Calculated properties

Crystal	Space group	Method	Optical dielectric constant calculated with r2SCAN
LiN3	C2/m	r²SCAN	2.81